Simulation summary

We ran r2SCAN on the amorphous SiO2/HfO2 interface modified by an oxide layer of 75 at.% Ba and 25 at.% Ca on a cation basis (remark: a learned potential made the glass) and found that its change in threshold voltage is -1.33 V, its added thickness is 2.84 Å and its energy difference ΔE per cation relative to the parent oxide crystal is -1.25 eV.
When amorphous SiO2/HfO2 with an oxide layer of 75% Dy and 25% V is calculated with r2SCAN (remark: a learned potential made the glass), the change in threshold voltage is -0.141 V, the added thickness is 2.79 Å and the energy difference ΔE per cation relative to the parent oxide crystal is -0.188 eV.